## AgHf4Te8 (F-43m)
r²SCAN+rVV10 results
V/N: 30.7 Å³ per atom

## KCr(SeO4)2 (C2/m)
DFT-r2SCAN results
V/N: 14.6 Å³ per atom